- clean Mo(110), reaction MoF6 → MoF5* + F* (dissociative adsorption), lateral cell area of 1.12 nm²: r2SCAN+rVV10 (remark: a structure isn't fully relaxed; other bonds change too; the saddle covers only a later part of the step) TS bond length of the Mo–F bond that is cleaved 2.35 Å, lower bound on the TS imaginary frequency 30 cm^-1
- clean Cu(100), reaction MoF6 → MoF5* + F*, slab cell with a surface area of 1.01 nm²: r2SCAN+rVV10 dTS(Mo–F) of the bond cleaved in the reaction 2.25 Å, lower limit of the transition-state imaginary frequency 57 cm^-1, zero-point correction to the TS energy referenced to the separated reactants -0.05 eV
- clean Rh(111), reaction MoF6 → MoF5* + F* (dissociative adsorption), lateral cell area of 0.99 nm²: r2SCAN+rVV10 (remark: r2SCAN+rVV10's magnetism here may be an artefact) TS bond length of the Mo–F bond that is cleaved 2.61 Å, lower bound on the TS imaginary frequency 82 cm^-1